Calculated properties

| compound | symmetry | case | measured | method | result |
|---|---|---|---|---|---|
| scandium niobium selenide (ScNbSe4) | P2/m, monoclinic | atomically thin sheet, 1 layer | - | rVV10 | D(E) averaged from about 0.2 eV below to about 0.2 eV above EF 0.151 states/eV per atom |
| ZrSnHf4O12 | I222 | - | - | SevenNet-l3i5 (machine-learned potential) | isotropic shear modulus μ (Hill approximation) 11.46 GPa; aggregate Young's modulus Y (VRH) 32.39 GPa; Γ-point frequency of the computational cell's topmost phonon branch 933.7 cm^-1; mixing enthalpy with respect to C222 ZrHf2O6 and C222 SnHf2O6 -2.115 meV atom⁻¹; Poisson's ratio (Voigt–Reuss–Hill average) 0.413; polycrystalline longitudinal sound velocity 4.349 km s⁻¹ |
| bcc Sr | - | (110) surface plane, 13.2 Å film | - | GGA-PBEsol | surface energy per unit area 0.40 J m⁻² |
| ScAu2 | I4/mmm | (100) surface, 3.5 Å film | - | GGA-PBE | workfunction 4.05 eV |
| GeN2OSi | P2_1, monoclinic | Vac_O× defect, 30-atom cell, from the pure elements | - | GGA-PBEsol | defect formation energy 4.36 eV |
| CGe | R-3m, rhombohedral | (11-20) surface plane, 8.1 Å film | - | GGA-PBE | workfunction 4.53 eV |
| GaSb | - | (110) film, about 9 Å thick | - | r²SCAN | ionization energy 4.75 eV |
| Ge2Si2TaTi | F222, orthorhombic | (110) surface plane, 4.2 Å film | - | vdW-DF | workfunction 4.35 eV |
| cobalt silicide (CoSi) | - | (001)-cut slab, about 9 Å thick, with Fe for the outermost Co | - | GGA-PBEsol | calculated band-gap energy 0.00 eV |
| manganese boride (MnB2) | P6/mmm, hexagonal | - | ordered moment = 2.6 μB (for Mn, 77 K) | DFT-LDA | D(E) averaged from about 0.4 eV below to about 0.4 eV above EF 0.321 states/eV per atom; largest single-site spin moment (m_max) 1.978 Bohr magnetons |
| MoO3-II | - | atomically thin sheet, 2 layers | MoO3 (Pnma): ionisation energy = 9.5 eV | DFT-LDA | ionization energy 8.56 eV |
| potassium indium telluride (KInTe2) | I4/mcm, tetragonal | (101) surface plane, 5.7 Å film | - | PET-MAD-S 1.6 (machine-learned potential) | surface energy per unit area 0.18 J m⁻² |